First-principles data

Q: What does r2SCAN on r2SCAN+rVV10 geometries give for a surface Ru atom (bonded to 9 Ru, and to Cl of the adsorbate; 1.2 Å below the adsorbate-free surface's top heavy atom; one of 2 alike) beside intact adsorbed MoCl5 on (2×2)-O/Ru(0001) (0.25 ML, hcp hollow) (adsorbed at an areal density of 0.99/nm²) (remark: at best metastable, as a reacted form is lower)?
A: The Bader charge of Ru (ground state) is 0.13 e and the Bader charge of Ru (with the core hole, counting its charge) is -0.17 e.